Computed values

trigonal CoNaFr2H6 (P-3m1)
functional: DFT (r2SCAN)
bulk modulus K: 13 GPa

monoclinic NH4SnSO4F (P21/c), 119Sn Mössbauer parameters
functional: r²SCAN+rVV10
Sn IS vs. CaSnO3 or SnO2: 3.49 mm/s
Sn quadrupole splitting: 2.10 mm/s
V_zz at the Sn nucleus: -25.3 ×10²¹ V/m²
quadrupole asymmetry parameter for tin: 0.11

monoclinic NaMo2O13P3 (P21/c)
functional: r²SCAN+U
band-gap shift per unit pressure: 4.6 meV/GPa
computed dE_g/d ln V: -0.25 eV
computed volume deformation potential of the minimum direct band gap: -1.83 eV
d ln M/d ln V: 0.09
K: 54.2 GPa

orthorhombic BiBa2Sb2 (Immm)
functional: r²SCAN+rVV10
average Ba Bader charge: 1.26 e
average Bi Bader charge: -0.44 e
average Sb Bader charge: -1.04 e

Sc6GaP2S3 (C2/m)
functional: DFT (r2SCAN)
average Sc Bader charge: 1.65 e
average Ga Bader charge: -1.67 e
average P Bader charge: -1.85 e
average S Bader charge: -1.51 e

orthorhombic AlFe14V (Cmmm)
functional: DFT (r2SCAN)
d_NN(Fe–Fe): 2.45 Å
shortest Fe–Al distance: 2.49 Å
shortest V–Fe distance: 2.49 Å

HgPu(PO4)2 (C2/m)
functional: r²SCAN+U
μ_0M_s: 0.25 T

orthorhombic Zn6Ti5Mg (Immm)
functional: DFT (r2SCAN)
d ln M/d ln V: 1.08
K: 103 GPa

triclinic TiPbTlBr6 (P1)
functional: r²SCAN+U+rVV10
μ_0M_s: 0.042 T

orthorhombic Ga3Cu4Mg2 (Cmce)
functional: DFT (r2SCAN)
real part of the relative permittivity at 633 nm: -15
imaginary permittivity ε″ at 633 nm: 18

monoclinic Ag2Na3KSb2 (Pm)
functional: r²SCAN+rVV10
E_hull: 20 meV atom⁻¹
cohesive energy of the solid: 2.45 eV atom⁻¹
D_calc: 4.24 g/cm³
formation energy E_f calculated with spin–orbit coupling (SOC): -0.416 eV atom⁻¹

tetragonal Ga2PtRu (P4/mmm)
functional: DFT (r2SCAN)
N(E_F) including spin-orbit coupling: 0.25 per eV per atom

Rb2NaCu2F7 (I4/mmm)
functional: DFT (r2SCAN)
heat of formation: -2.40 eV atom⁻¹

triclinic PdIBr4 (P-1)
functional: r²SCAN+rVV10
computed lowest direct bandgap: 0.41 eV
computed band gap with SOC: 0.35 eV

monoclinic Rb2SiSeS2 (C2/m)
functional: r²SCAN+rVV10
DOS effective mass m_d* of the conduction band: 1.1 m_0
effective conduction band density of states (300 K): 2.7e+19 cm⁻³
E_CB2 − E_CB1: 0.76 eV
hole effective mass: 1.9 m_0
DOS effective mass m*_DOS (holes): 1.8 m_0
effective density of states in the valence band at 300 K: 6.1e+19 cm⁻³

tetragonal AuCuZr2 (P4mm)
functional: DFT (r2SCAN)
real part of the relative permittivity at 633 nm: 10
imaginary permittivity ε″ at 633 nm: 25

orthorhombic Al5InSc2 (Amm2)
functional: DFT (r2SCAN)
spectral reflectance R(λ) at 450 nm: 61 %
spectral reflectance R(λ) at 550 nm: 58 %
spectral reflectance R(λ) at 633 nm: 61 %
spectral reflectance R(λ) at 650 nm: 61 %

orthorhombic Pd2Ba4Si21 (Ama2)
functional: DFT (r2SCAN)
electronic density of states at the Fermi level N(E_F): 0.21 per eV per atom

cubic PaCsO3 (Pm-3m)
functional: DFT (r2SCAN)
V_zz at the Cs nucleus: 0.00 ×10²¹ V/m²
V_zz at the Pa nucleus: 0.00 ×10²¹ V/m²
V_zz at the O nucleus: 1.14 ×10²¹ V/m²
quadrupole asymmetry parameter for oxygen: 0.00
O quadrupolar coupling magnitude: 0.705 MHz
maximum oxygen nuclear quadrupole resonance (NQR) frequency: 0.211 MHz

monoclinic Zr2Hf3CaN6 (C2/m)
functional: DFT (r2SCAN)
mean Bader atomic volume of calcium: 10.5 Å3
mean Bader atomic volume of hafnium: 10.8 Å3
mean Bader atomic volume of zirconium: 12.3 Å3
mean Bader atomic volume of nitrogen: 13.0 Å3

cubic Mo7Hf (Im-3m)
functional: DFT (r2SCAN)
400–700 nm absorption cross section per volume of a sphere in water in the small-particle limit: 9.7 μm²/μm³
700–1350 nm absorption cross section per volume of a sphere in water in the small-particle limit: 3.7 μm²/μm³

orthorhombic YLiRb2Sb2 (Ibam)
functional: r²SCAN+rVV10 shifted to the HSE06 gap
refractive index at 589 nm for light polarized along a: 3.11
index of refraction for b-polarized light (589 nm): 2.87
index of refraction for c-polarized light (589 nm): 3.75

monoclinic Sr2SiSe2S2 (P21/m)
functional: r²SCAN+rVV10
stiffness coefficient c11: 72.2 GPa
stiffness coefficient c12: 22.5 GPa
stiffness coefficient c13: 29.5 GPa
stiffness coefficient c22: 75.4 GPa
stiffness coefficient c23: 20.7 GPa
stiffness coefficient c33: 71.6 GPa

monoclinic PuHgLiO5 (C2/c)
functional: DFT (r2SCAN)
computed E_g: 1.34 eV